Calculated properties

Within r²SCAN, a Si$_{\mathrm{In}}$ center in corundum-type indium sesquioxide (R$\bar{3}$c, no. 167) (sublattice concentration 1/12) is found to have a substitution energy E$_{sub}$ of -0.63 eV.

A Bi$_{\mathrm{Mg}}$ center (site 1 of 4) in ordered Mg$_{0.875}$Zn$_{0.125}$S (Cmmm, no. 65) (sublattice concentration 1/21) was studied in r²SCAN+rVV10 (remark: doubtful: it includes the strain energy of another functional's geometry), where its substitution energy E$_{sub}$ equals 4.88 eV.

Within PBE, a C$_{\mathrm{N}}$ center (site 4 of 6) in In$_2$GaAl$_3$N$_6$ (P3m1, no. 156) (sublattice concentration 1/18) is found to have a substitution energy E$_{sub}$ of 4.16 eV.

A Sb$_{\mathrm{Te}}$ center (site 5 of 5) in ordered Mg$_{0.2}$Zn$_{0.8}$Te (Cm, no. 8) (sublattice concentration 1/15) was studied in r²SCAN (remark: doubtful), where its substitution energy E$_{sub}$ equals 1.68 eV.

Within LDA, an I$_{\mathrm{S}}$ center (site 4 of 4) in MoSSe (Cm, no. 8) (sublattice concentration 1/8) (remark: doubtful: it includes the strain energy of another functional's geometry) is found to have a substitution energy E$_{sub}$ of 1.75 eV.

A Sc$_{\mathrm{Hf}}$ center in orthorhombic strontium hafnium oxide (Pnma, no. 62) (sublattice concentration 1/8) was studied in PBEsol, where its substitution energy E$_{sub}$ equals 2.86 eV.

Within PBE, a S$_{\mathrm{N}}$ center (next to 6 Hf) in Hf$_3$NbN$_4$ (Pm$\bar{3}$m, no. 221) (sublattice concentration 1/16) (remark: doubtful: it includes the strain energy of another functional's geometry) is found to have a substitution energy E$_{sub}$ of 3.36 eV.

A P$_{\mathrm{S}}$ center (next to 3 Zr) in ordered Zr$_{0.5}$Ti$_{0.5}$S$_2$ (P$\bar{3}$m1, no. 164) (sublattice concentration 1/16) was studied in LDA (remark: doubtful: it includes the strain energy of another functional's geometry), where its substitution energy E$_{sub}$ equals 2.37 eV.

An Al$_{\mathrm{Ge}}$ center (site 3 of 7) in ordered Ge$_{0.875}$Si$_{0.125}$ (R3m, no. 160) (sublattice concentration 1/28) was studied in r²SCAN (remark: doubtful), where its substitution energy E$_{sub}$ equals 0.29 eV.

A W$_{\mathrm{Mo}}$ center in NbMoSe$_4$ (P$\bar{6}$m2, no. 187) (sublattice concentration 1/4) was studied in PBE+D3(BJ), where its substitution energy E$_{sub}$ equals 0.36 eV.

Bi substituting for Mo (site 1 of 4) in Mo4SSeTe6 (Pm) (1 in 8) was studied in MACE-MPA-0 (machine-learned potential) (remark: doubtful: it includes the strain energy of another functional's geometry), where its substitution energy E$_{sub}$ equals 3.05 eV.

Within PBE, an In$_{\mathrm{Sn}}$ center in a sheet of SnAsSe$_3$ (sublattice concentration 1/6) (remark: doubtful: it includes the strain energy of another functional's geometry) is found to have a substitution energy E$_{sub}$ of 0.02 eV.

Within r²SCAN, a Re$_{\mathrm{Nb}}$ center in WNbSi$_4$ (C2/m, no. 12) (sublattice concentration 1/6) (remark: doubtful: it includes the strain energy of another functional's geometry) is found to have a substitution energy E$_{sub}$ of 0.03 eV.

Within PET-OMat-S (machine-learned potential), an In$_{\mathrm{Ge}}$ center in MgGePb$_2$N$_4$ (I$\bar{4}$, no. 82) (sublattice concentration 1/4) is found to have a substitution energy E$_{sub}$ of 0.83 eV.

A P$_{\mathrm{S}}$ center (site 3 of 3) in SnSSe (P3m1, no. 156) (sublattice concentration 1/12) was studied in PET-OMat-S+D3(BJ) (machine-learned potential), where its substitution energy E$_{sub}$ equals 1.74 eV.

Ga substituting for Si in SrAlSi (P-6m2) (1 in 8) was studied in PW91, where its substitution energy E$_{sub}$ equals -0.08 eV.